Calculated properties

formula; method; remark; reaction enthalpy ΔH_r (298 K) [kJ mol⁻¹]
gas-phase ligand-exchange pathway from Pt(CH2CHCH2)2 + SiH3N(CH3)2 to Pt(CH2CHCH2)(N(CH3)2) + SiH3CH2CHCH2; PBE0-D3(BJ)//ωB97X-D3(BJ); not checked against measurements; 90.3
gas-phase insertion pathway from SiCl(CH3)3 + GeH2 to CH3GeH2SiCl(CH3)CH3; CCSD(T)//ωB97X-D3(BJ); -; -154.1